{"compound": "Nb2CoNi3", "space_group": "Cmmm, No. 65", "method": "PET-OMat-S (machine-learned potential)", "E_f [eV/atom]": -0.1}
{"compound": "inverse Heusler Mn2CoSi", "method": "MACE-MPA-0 (machine-learned potential)", "E_f [eV/atom]": -0.4}
{"compound": "TaRu2P2", "space_group": "P-3m1, No. 164", "method": "HSE06", "remark": "doubtful: it includes the strain energy of another functional's geometry", "E_f [eV/atom]": -0.7}
{"compound": "SrCaLa2Ag2Te6", "space_group": "Pm, No. 6", "method": "r2SCAN", "E_f [eV/atom]": -1.5}
{"compound": "MgLuCu2", "space_group": "Fm-3m, No. 225", "method": "WC", "E_f [eV/atom]": -0.2}
{"compound": "Rb2GeSb2", "space_group": "Ibam, No. 72", "method": "PBEsol", "E_f [eV/atom]": -0.3}
{"compound": "LaY3Si4", "space_group": "Cm, No. 8", "system": "Cm ordering, 44% unlike pairs", "method": "r2SCAN", "E_f [eV/atom]": -0.8}
{"compound": "CaGeSe2", "space_group": "Fd-3m, No. 227", "method": "LDA", "E_f [eV/atom]": -1.1}
{"compound": "La6SnPb2", "space_group": "Amm2", "method": "r2SCAN", "E_f [eV/atom]": -0.7}
{"compound": "Ba3CaS4", "space_group": "Pmma, No. 51", "method": "optB88-vdW", "remark": "doubtful: it includes the strain energy of another functional's geometry", "E_f [eV/atom]": -2.5}
{"compound": "Nb4Pd3", "space_group": "P6/mmm, No. 191", "method": "RPA@r2SCAN", "E_f [eV/atom]": -0.2}
{"compound": "CoCu", "space_group": "R-3m, No. 166", "method": "PET-OMat-S (machine-learned potential)", "E_f [eV/atom]": 0.1}
{"compound": "Mo2Re2S7Te", "space_group": "Pm, No. 6", "method": "LDA", "E_f [eV/atom]": -0.8}
{"compound": "TaRe3S5Te3", "space_group": "Pm, No. 6", "method": "MS-B86bl", "remark": "doubtful: it includes the strain energy of another functional's geometry", "E_f [eV/atom]": -0.3}
{"compound": "K4Ta3NbO12", "space_group": "Im-3m, No. 229", "method": "PBEsol", "E_f [eV/atom]": -2.7}
{"compound": "Ru3Ni7", "space_group": "C2/m", "method": "MACE-MPA-0 (machine-learned potential)", "E_f [eV/atom]": 0.1}
{"compound": "CaLu3Se4", "space_group": "Cmmm, No. 65", "method": "HSE06", "E_f [eV/atom]": -1.8}
{"compound": "Zn2Zr3O8", "space_group": "C2/m, No. 12", "method": "SevenNet-l3i5 (machine-learned potential)", "E_f [eV/atom]": -2.6}
{"compound": "ZrPd2In5", "space_group": "I4/mmm, No. 139", "method": "PET-OMat-S (machine-learned potential)", "E_f [eV/atom]": -0.4}
{"compound": "Ba6TiO8", "space_group": "Fm-3m", "method": "PBEsol", "E_f [eV/atom]": -2.8}
{"compound": "NiAuIn4", "space_group": "P4/mmm, No. 123", "method": "TM", "E_f [eV/atom]": -0.2}
{"compound": "CaSb4", "space_group": "P21/c", "method": "PBEsol", "E_f [eV/atom]": -0.2}
{"compound": "Cs2Lu2Bi2S", "space_group": "I4/mmm, No. 139", "method": "BLYP", "remark": "doubtful: it includes the strain energy of another functional's geometry", "E_f [eV/atom]": -1.1}
{"compound": "Sb5Se4", "space_group": "I4/m, No. 87", "method": "TM", "remark": "doubtful: it includes the strain energy of another functional's geometry", "E_f [eV/atom]": 0.0}
{"compound": "Ag3CrF7", "space_group": "Cm, No. 8", "method": "HSE06", "remark": "doubtful: it includes the strain energy of another functional's geometry", "E_f [eV/atom]": -1.8}
{"compound": "Ni3FeS4", "space_group": "I-42m, No. 121", "method": "BLYP", "remark": "doubtful: it includes the strain energy of another functional's geometry", "E_f [eV/atom]": -0.3}
{"compound": "Tl2PbBr4", "space_group": "C2/m", "method": "r2SCAN", "E_f [eV/atom]": -1.1}
{"compound": "YRh2GaGe", "space_group": "P4/nmm, No. 129", "method": "AM05", "remark": "doubtful: it includes the strain energy of another functional's geometry", "E_f [eV/atom]": -0.9}
{"compound": "TiAl5TaMn2", "space_group": "Cm, No. 8", "method": "r2SCAN", "E_f [eV/atom]": -0.1}
{"compound": "CBr3F3Ge", "space_group": "C2/m, No. 12", "method": "LDA", "E_f [eV/atom]": -1.3}
{"compound": "HfTiSi2C4", "space_group": "P3m1, No. 156", "method": "LDA", "remark": "doubtful: it includes the strain energy of another functional's geometry", "E_f [eV/atom]": -0.1}
{"compound": "Pt7Ni4", "space_group": "P-1, No. 2", "method": "PET-OMat-S (machine-learned potential)", "E_f [eV/atom]": -0.1}